DFT results

the reaction SiH3N(CH3)2* → SiH2N(CH3)2* + H* on Ni-terminated δ-Ni2Si(100) (axes b < a < c) precovered with 22.9 Ni per nm², 1.05 nm² cell by rev-vdW-DF2 (remark: this method missed its lab check on clean surfaces' barriers) => transition-state energy relative to the gas-phase reactant -2.63 eV, transition-state energy relative to that on the clean surface, both referenced to the gas phase -0.53 eV